First-principles data

GGA-PBEsol predicts that anatase TiO2 with 3 Hf for Ti in 8 formula units (one quasi-random cell, stress-free, space group P2, the ideal anatase cell's axes a ≤ b) (remark: not checked against measurements; includes local shifts around the defects) has an average polar displacement of Ti along a of 0.009 angstrom, a mean Ti polar displacement ⟨ub⟩ of 0.009 angstrom and a mean polar displacement Δ_Ti along c of 0.000 angstrom.

r²SCAN+rVV10//rev-vdW-DF2 predicts that the elementary step CHNH* + * → CNH* + H* on NiSi2(111) with Si termination (remark: not checked against measurements) has a reaction energy at infinite separation of the adsorbed species of 0.65 eV.

r²SCAN on r²SCAN+rVV10 geometries predicts that an F atom (in C4HF5, which has no bond to the surface; bonded to C; F-C 1.34 Å) of reacted hexafluorobutadiene (split into C4HF5 (with H from the slab, with no bond to the surface) and HF (with H from the slab, with no bond to the surface)) on TiN(111) covered by 2/3 ML O + 1/3 ML OH, both on the N sites that continue the bulk lattice (surface concentration Γ = 1.08 nm⁻²) (remark: an idealized termination; other products may be lower) has a ground-state q_Bader(F) of -0.65 e.

transition-state theory with Eckart tunneling on ωB97M-V//ωB97X-D3(BJ) predicts that the gas-phase protolysis Ir(EtCp)(chd) + HCOOH → Ir(HCOO)(chd) + EtCpH (EtCpH: 1-ethylcyclopentadiene, chd: 1,3-cyclohexadiene) (remark: this method missed its lab check on rates) has a log10 of the bimolecular rate constant in cm³/(molecule·s) at 100 °C (high-pressure limit) of -35.3, a log10 of the bimolecular rate constant in cm³/(molecule·s) at 200 °C (high-pressure limit) of -31.1, a log10 of the bimolecular rate constant in cm³/(molecule·s) at 300 °C (high-pressure limit) of -28.3 and a log10 of the bimolecular rate constant in cm³/(molecule·s) at 400 °C (high-pressure limit) of -26.3.

HSE predicts that an O vacancy close to the SiO2/GaN interface for the two polar orientations of GaN (interface 2 between GaN (N face, (000-1)) and amorphous SiO2, 2.7 Å into the SiO2, 2 Si nearest neighbours) (remark: one site in one model; a metastable level; this method missed its lab check; includes rebonding) has an ET,vert(0→+1) − EV(GaN) of 0.34 eV, a Franck-Condon relaxation energy in charge state +1 after the vertical transition from 0 of 2.16 eV and a ΔQ (+1/0) of 8.1 amu^½ Å.

B2GP-PLYP-D3(BJ)//ωB97X-D3(BJ) predicts that the gas-phase dissociative electron attachment e⁻ + ZrCp(OH) → Zr(OH)⁻ + Cp (remark: not checked against measurements; spin-contaminated) has a thermodynamic threshold energy at 0 K of 4.38 eV.

r²SCAN predicts that a Mg_{Si}-Mg_{Si} pair in α-quartz SiO2 (space group P3221) (in the q = -2 charge state) (remark: such values missed their lab check) has an O 1s binding energy shift relative to defect-free bulk in the initial-state approximation (single atom 3.3 Å from the defect centre) of -3.51 eV, a Si 2p binding energy shift relative to defect-free bulk in the initial-state approximation (single atom 3.4 Å from the defect centre) of -2.41 eV, a Si 2p binding energy shift relative to defect-free bulk in the initial-state approximation (single atom 3.5 Å from the defect centre) of -1.23 eV, an O 1s binding energy shift relative to defect-free bulk in the initial-state approximation (single atom 3.5 Å from the defect centre) of -1.45 eV, a Si 2p binding energy shift relative to defect-free bulk in the initial-state approximation (single atom 3.6 Å from the defect centre) of -1.67 eV and a Si 2p binding energy shift relative to defect-free bulk in the initial-state approximation (single atom 3.8 Å from the defect centre) of -2.33 eV.

HSE06 on r²SCAN geometries gives an O atom (bonded to 1 In and 2 Zn; 3.01 Å from the defect) at an O vacancy (charge 0; the missing O was bonded to 2 In, 1 Ga and 1 Zn; nearest metals Ga at 1.4 Å, In at 2.0 Å, Zn at 2.5 Å, In at 2.7 Å and Zn at 3.2 Å) in amorphous form of InGaZnO4 (remark: such values missed their lab check; a learned potential made the glass; the sign means little, as η is near 1) a C_Q (e²qQ/h) of ¹⁷O of 4.49 MHz.

LDA on r²SCAN+rVV10 geometries predicts that a free-standing ZrO2 slab (parent phase: polar orthorhombic Pca21, orientation: (101), cation layers: 8) (bulk P ∥ c, clean slab) (remark: not checked against measurements) has an energy of the uncleaved crystal above the bulk monoclinic phase (space group P21/c) of 40.1 meV per cation.

PBE0-D3(BJ) gives the gas-phase reaction AlCl2(OEt) → AlCl(OEt) + Cl a R(Al-Cl_LG) in the reactant, LG = leaving group of 2.080 angstrom, a total Mayer-Wiberg bond order to the leaving ligand of 0.94, a relaxed force constant of the breaking bond of 269 N/m, a Bader charge of the leaving ligand in the reactant of -0.81 e and a ΔE_elec for dissociation into unrelaxed fragments of 485 kJ mol⁻¹.

r²SCAN+rVV10 predicts that the reaction Mo(NtBu)2(NMe2)2 → Mo(NtBu)2(NMe2)* + NMe2* (Mo(NtBu)2(NMe2)2 = bis(tert-butylimido)bis(dimethylamido)molybdenum) at a full inhibitor layer of (dimethylamino)trimethylsilane (bound by SiMe3(NMe2) → SiC5H14N* + ½ H2; 2.0 per nm²) on bare W(110) (1.48 nm² cell) (remark: not checked against measurements; a product has no bond to the surface, and might desorb; the inhibitors move aside, over an unknown barrier) has an E(adsorbed products) − E(separated reactants) of 0.18 eV.

ωB97M-V//ωB97X-D3(BJ) predicts that gaseous Sn(CH2Ph)Cl2 (name: (benzyl)dichlorotin) (remark: not checked against measurements) has an adiabatic electron affinity (AEA) of 3.30 eV.

HSE predicts that Pt_{Si} in beta-Si3N4 (relaxed off-site Pt configuration, -4 charge state) has a d(Pt–N) for the nearest N atom among the neighbours of Pt and of its original site of 2.03 angstrom, a longitudinal spring constant between platinum and its nearest nitrogen atom among the neighbors of its relaxed and initial positions of 16.5 eV/Å², a 2nd shortest Pt–N distance, counting neighbors of Pt and of its unrelaxed position of 2.05 angstrom, a longitudinal force constant between Pt and the 2nd nearest of the N atoms neighboring it or its starting site of 12.3 eV/Å², a d(Pt–Si) for the nearest Si atom among the neighbours of Pt and of its original site of 2.26 angstrom and a longitudinal spring constant between platinum and its nearest silicon atom among the neighbors of its relaxed and initial positions of 12.2 eV/Å².

RPBE//r²SCAN+rVV10 predicts that the reaction BuSH → C4H9S* + H* (BuSH = butanethiol) on pristine Mo(110) (A = 1.12 nm² per cell) (remark: r2SCAN+rVV10 missed its lab check on barriers) has an Ea from the adsorbed state of 0.15 eV and an apparent barrier (transition state vs. separated reactants) of -0.59 eV.

harmonic transition-state theory on r²SCAN+rVV10//rev-vdW-DF2 gives H loss from CHCHCHCHCH* to give CHCHCHCCH* and H* on the Si-terminated (10-11) facet of hexagonal-phase MoSi2 (remark: the same calculation in rev-vdW-DF2 missed its lab check on barriers) a log10 of the forward rate constant in s⁻¹ at 200 °C of 3.7, a log10 of the forward rate constant in s⁻¹ at 300 °C of 5.3, a log10 of the forward rate constant in s⁻¹ at 400 °C of 6.5 and a base-10 logarithm of the per-site reverse rate constant in s⁻¹ at 300 °C and unit coverages of 2.0.

ωB97X-D3(BJ) predicts that the transition state of the gas-phase ligand exchange Pt(MeCp)(CH3)3 + SiH3N(CH3)2 → Pt(N(CH3)2)(MeCp)(CH3)2 + SiH3CH3 (singlet path) has a length of the Pt-C bond being cleaved of 2.25 angstrom, a Mayer bond order for the Pt-C bond being cleaved of 0.43, a length of the Si-N bond being cleaved of 1.94 angstrom, a Mayer bond order for the Si-N bond being cleaved of 0.64, a length of the forming Pt–N bond of 2.13 angstrom and a MBO(Pt···N) for the bond being formed of 0.37.

HSE06//r²SCAN+rVV10 predicts that the reaction OH(surface) + 1/2 F2(g) → F(surface) + 1/2 O2(g) + 1/2 H2(g) on hydroxylated (0001) surface of α-Al2O3 (15.3 bridging OH per nm²) after OH-to-F exchange of 5.1 per nm² (surface area of 1.37 nm² per cell) (remark: not checked against measurements) has a mean energy of reaction for building up this coverage from zero of -1.01 eV.

GGA-PBEsol gives the band of the bend of OH bonded to Ga (one mode per cell) at the reacting site after the step H2O(g) → OH* + H* (at an adatom and the nearest rest atom (bare Ga and bare Ga)) on clean GaN(0001)-2×2 with Ga adatoms (in-plane cell area of 1.0 nm²) (remark: not checked against measurements; the product may have lower forms; rough, from few k-points) a sum of the two in-plane components of the infrared intensity per cell of 280 km/mol.

ωB97M-V//ωB97X-D3(BJ) gives gaseous 4-ClC6H4NH2 (name: 4-chloroaniline) an energy change of the cation on relaxation from the neutral geometry of -0.36 eV.

RPBE gives LiTaO3 (space group R3c) (LiNbO3 prototype, [0001] compression, all other stresses zero) (remark: past the first instability in r2SCAN) a true stress in compression at 26% strain of 56.9 GPa, a true stress in compression at 28% strain of 60.7 GPa and a true stress in compression at 30% strain of 64.7 GPa.

PBEsol ΔSCF on r²SCAN+rVV10 geometries predicts that an O atom (in C6H5CoO; bonded to C, and to Ir of the surface) of reacted CoCp(CO)2 (split into C6H5CoO (on Ir) and CO (on Ir)) on Ir(111) with one fcc-bound O atom per four top-layer Ir atoms (2×2 periodicity) (surface concentration Γ = 0.98 nm⁻²) (remark: not checked against measurements; other products may be lower) has a core-level O 1s binding-energy shift (relative to O bonded to C in gaseous CoCp(CO)2, after adding the adsorbate-free surface's work function) of -2.16 eV.

r²SCAN+rVV10 predicts that a short-circuited CoSi2(110)/wurtzite AlN(0001)/CoSi2(110) capacitor (ferroelectric thickness 8 cation layers, mismatch strain applied to fluorite-phase CoSi2, abrupt junctions, one domain) (remark: not checked against measurements) has a zero-field out-of-plane polarisation of the structure at the film centre, referenced to the layered hexagonal structure of 138.3 μC cm⁻², a mid-film electric displacement of 141.0 μC cm⁻², an out-of-plane strain ε33 at the film's midplane (reference: bulk at the same in-plane lattice) of 0.3 % and a mean out-of-plane polar cation–anion displacement δz in the bulk crystal of 0.59 angstrom.

ωB97X-D3(BJ) predicts that gaseous Cu(NMe2)2⁺ (singlet, cation of: bis(dimethylamido)copper) (remark: a ground state's spin is unsure) has a Cu(center)–N(ligand) distance of 1.863 angstrom and a θ(N–Cu–N) of 180 degrees.

optB88-vdW//r²SCAN+rVV10 gives the reaction O-H* + Hf(NMe2)4 → O-Hf(NMe2)3* + HNMe2 (Hf(NMe2)4 = tetrakis(dimethylamido)hafnium) at a full inhibitor layer of (dimethylamino)trimethylsilane (bound by SiMe3(NMe2) + H* → SiC3H9* + C2H7N; 2.5 per nm²), less one molecule per cell, on disordered RuO2 layer on Ru(0001), with 3.8 OH per nm² (a model of ruthenium's native oxide) (1.57 nm² cell) (remark: not checked against measurements; its electronic state is in doubt; one patch of a glass that a learned potential made; the top may be a constrained point on the way into the layer) an apparent barrier (transition state vs. separated reactants) of -0.43 eV and an ETS(inhibited) − ETS(uninhibited), each at its best site of 2.79 eV.

r²SCAN with half a core hole gives an O atom (neighbours Zn at 1.97 Å (which has 4 O), Zn at 2.00 Å (4 O), Zn at 2.02 Å (5 O), In at 2.11 Å (6 O)) in amorphous In-Zn oxide (In:Zn = 1:3) (defect-free, quenched sample 1, 1 eV broadening, energy scale calibrated to ZnO's measured peak) (remark: not checked against measurements; a learned potential made the glass) an absolute height of the 1st of 3 peaks in the oxygen K-edge absorption spectrum of 1.03 Mb, an O K-edge absorption cross section at the 2nd of 3 peaks of 1.09 Mb and an O K-edge XANES peak cross-section (peak 3 of 3) of 0.59 Mb.

HSE gives an O vacancy in amorphous In-Ga-Zn oxide (In:Ga:Zn = 1:4:1) (174-atom sample no. 1) (remark: a learned potential made the glass; not checked against measurements; corrected for the glass's own relaxation; a lower path may be missing) an activation energy for long-range migration out of the deepest trap site, charge +2 of 2.24 eV.

r²SCAN gives an In atom (with a share of the trapped electrons; neighbours O at 2.23, 2.25, 2.28 and 2.30 Å; nearest metal Zn at 3.10 Å; 1.66 Å from the defect) at an O vacancy holding one H (charge -1; as H on metal; the missing O was bonded to 3 In and 1 Zn; nearest metals In at 1.7 Å, In at 2.1 Å, In at 2.5 Å, In at 2.7 Å and Zn at 3.7 Å) in amorphous In-Ga-Zn oxide (In:Ga:Zn = 3:1:2) (remark: such values missed their lab check, which had only other elements; a learned potential made the glass; it may ionize in a larger cell; metals trap two of the electrons, and in HSE06 such forms are almost never as stable as charge +1; the sign means little, as η is near 1) a ¹¹⁵In quadrupole coupling C_Q (eQV_zz/h) of 78 MHz and an electric field gradient asymmetry parameter of 0.62.

r²SCAN+rVV10 gives an In atom (bonded to 6 O) of gaseous tris(acetylacetonato)indium (In(acac)3) (single molecule in vacuum) a length of the In–O bond of 2.14 angstrom.

r²SCAN ΔSCF on HSE06 geometries predicts that a Si atom (bonded to 3 O at 1.61 to 1.65 Å and 1 Si at 2.49 Å; 1.2 Å from the defect's centre; 5.6 Å into the amorphous SiO2 from the interface) at an O vacancy (charge 0; 5.2 Å into the amorphous SiO2 from the interface) in a stack of SiO2 on Si(001) (model 2) (remark: atoms' shifts narrowly missed their lab check; one small model of the interface; the frozen core made Si's shifts 12% too large in test molecules; includes this model's interface dipole) has a Si 2p core-level shift relative to the mean binding energy inside defect-free Si of 3.68 eV.

r²SCAN gives an As vacancy near where Al2O3 meets the cation-terminated (001) face of In0.5Ga0.5As (in In0.5Ga0.5As, 4.8 Å from Al2O3/In0.5Ga0.5As interface 2, lower cation-terminated In0.5Ga0.5As(001) face, site coordinated by 2 Ga and 2 In) (remark: one site in one model; one charge is only metastable; includes a wider rearrangement of the stack; the same calculation in HSE06 missed its lab check) a trap energy ET − EV for the -1/-2 transition, with respect to the In0.5Ga0.5As valence band of 0.90 eV.

B2GP-PLYP-D3(BJ)//ωB97X-D3(BJ) predicts that the gas-phase ion-pair formation e⁻ + Ta(NtBu)Br → TaBr⁻ + NtBu⁺ (rearranged) + e⁻ (remark: not checked against measurements; a ground state's spin is unsure) has a thermodynamic threshold energy at 0 K of 11.06 eV.

optB88-vdW//r²SCAN+rVV10 predicts that the reaction HfCl4 → HfCl3* + Cl* at a full inhibitor layer of (dimethylamino)trimethylsilane (bound by SiMe3(NMe2) → SiC3H9* + C2H6N*; 1.3 per nm²) on bare TiSi2(001) in the C54 phase (A = 1.57 nm² per cell) (remark: not checked against measurements; the inhibitors move aside, over an unknown barrier; the slab has a lower form) has an E(adsorbed products) − E(separated reactants) of -2.47 eV.